Computed values

According to r²SCAN+rVV10 with HSE06 band edges, nickel on the bismuth site in rhombohedral BiI3 has a PL FWHM (300 K, electron capture, initial charge 0) of 0.39 eV.
At the r²SCAN with HSE06 band edges level, a phosphorus monovacancy in MgBeSn2P4 in I-4, No. 82 shows a PL band width W(300 K) for hole capture by the -1 state of 0.26 eV.